compound  space group  method  result
Cu2MgSiSe3S  Cm  r2SCAN meta-GGA  band centre from the valence band top (filled shells, S 3p) -4.33 eV
TlScSe$_{4}$  P4/nbm, no. 125  r²SCAN+rVV10  band centre from the valence band top (filled shells, Se 4p) -3.66 eV
RbNaNpCl$_{5}$  C2/c, no. 15  r²SCAN+U  band centre from the valence band top (filled shells, Cl 3p) -3.09 eV
Rb$_{2}$NaInAs$_{2}$  Ibam, no. 72  r²SCAN+rVV10  band centre from the valence band top (filled shells, As 4s) -9.51 eV; electrons per atom (filled shells, As 4p) 4.3; band centre from the valence band top (filled shells, As 4p) -1.27 eV
RbAg$_{2}$PS$_{4}$  I$\bar{4}$2m, no. 121  r²SCAN+rVV10  band centre from the valence band top (filled shells, S 3p) -3.41 eV
RhGeTe$_{3}$  R$\bar{3}$, no. 148  r²SCAN+rVV10  band centre from the valence band top (filled shells, Te 5s) -11.41 eV; electrons per atom (filled shells, Te 5p) 4.1; band centre from the valence band top (filled shells, Te 5p) -3.10 eV
LaBrCl2  P21/m  r²SCAN+rVV10  band centre from the valence band top (filled shells, Cl 3p) -1.94 eV
CuPH$_{2}$Se$_{4}$  P1, no. 1  r2SCAN meta-GGA  band centre from the valence band top (filled shells, Se 4p) -3.17 eV
RbPbMnBr$_{5}$  C2/c, no. 15  r²SCAN+U+rVV10  band centre from the valence band top (filled shells, Mn 3d) -3.28 eV; electrons per atom (filled shells, Br 4p) 5.6; band centre from the valence band top (filled shells, Br 4p) -1.78 eV
NaBiMnSe$_{3}$  P2$_{1}$/m, no. 11  r²SCAN+rVV10  band centre from the valence band top (filled shells, Se 4p) -2.27 eV
La$_{3}$C$_{2}$I$_{3}$  C222$_{1}$, no. 20  r²SCAN+rVV10  band centre from the valence band top (filled shells, I 5p) -4.52 eV
RbSmTe$_{2}$  R$\bar{3}$m, no. 166  r²SCAN+rVV10  band centre from the valence band top (filled shells, Te 5p) -1.58 eV
TlHgSnBr5  C2/c  r²SCAN+rVV10  band centre from the valence band top (filled shells, Sn 5s) -5.01 eV; electrons per atom (filled shells, Sn 5p) 1.4; electrons per atom (filled shells, Br 4p) 5.4; band centre from the valence band top (filled shells, Br 4p) -2.38 eV
Rb$_{3}$Li$_{2}$NpCl$_{9}$  P$\bar{3}$m1, no. 164  r²SCAN+U  band centre from the valence band top (filled shells, Cl 3p) -1.63 eV
HfTe$_{6}$Cl$_{6}$  Pbcm, no. 57  r²SCAN+rVV10  band centre from the valence band top (filled shells, Cl 3p) -2.77 eV
TlAg2RhCl8  P2/m, No. 10  r²SCAN+rVV10  band centre from the valence band top (filled shells, Rh 4d) -2.83 eV; electrons per atom (filled shells, Cl 3p) 5.4; band centre from the valence band top (filled shells, Cl 3p) -3.36 eV
K$_{4}$SnSe$_{4}$  Pnma, no. 62  r²SCAN+rVV10  band centre from the valence band top (filled shells, Se 4p) -1.05 eV
CdSnGeBr$_{6}$  P$\bar{3}$1c, no. 163  r²SCAN+rVV10  band centre from the valence band top (filled shells, Ge 4s) -6.69 eV; electrons per atom (filled shells, Ge 4p) 1.6; electrons per atom (filled shells, Br 4p) 5.4; band centre from the valence band top (filled shells, Br 4p) -2.81 eV
Pb(SH)Br  C2/m, no. 12  r²SCAN+rVV10  band centre from the valence band top (filled shells, S 3p) -2.17 eV; electrons per atom (filled shells, Br 4p) 5.4; band centre from the valence band top (filled shells, Br 4p) -1.68 eV
RbLuCdSe3  Cmcm  r²SCAN+rVV10  band centre from the valence band top (filled shells, Cd 4d) -8.19 eV; electrons per atom (filled shells, Se 4p) 4.9; band centre from the valence band top (filled shells, Se 4p) -1.83 eV
CsNaTl$_{2}$Br$_{8}$  I$\bar{4}$, no. 82  r²SCAN+rVV10  band centre from the valence band top (filled shells, Br 4p) -1.09 eV
BaPbSe$_{2}$  Pmm2, no. 25  r²SCAN+rVV10  band centre from the valence band top (filled shells, Se 4p) -1.39 eV
K$_{3}$PuSb$_{2}$Se$_{6}$  C2/m, no. 12  r²SCAN+rVV10  band centre from the valence band top (filled shells, Sb 5s) -8.19 eV; electrons per atom (filled shells, Sb 5p) 2.3; electrons per atom (filled shells, Se 4p) 4.7; band centre from the valence band top (filled shells, Se 4p) -2.44 eV
K$_{2}$La$_{2}$SnS$_{6}$  C2/m, no. 12  r²SCAN+rVV10  band centre from the valence band top (filled shells, Sn 5s) -7.00 eV; electrons per atom (filled shells, Sn 5p) 1.9; electrons per atom (filled shells, S 3p) 4.8; band centre from the valence band top (filled shells, S 3p) -1.11 eV